DFT results

(100) Ag3LiCl4 surface in C2/m, no. 12, 19.1 Å film
functional: PBE
⟨d_NN⟩: 2.621 angstrom
film thickness (nucleus to nucleus): 16.47 angstrom
shortest nearest-neighbor distance: 2.421 angstrom

(11-20) NiPdSi4 surface in R-3m, no. 166, 5.9 Å film
functional: PBEsol
⟨d_NN⟩: 2.351 angstrom
film thickness (nucleus to nucleus): 4.203 angstrom
shortest nearest-neighbor distance: 2.295 angstrom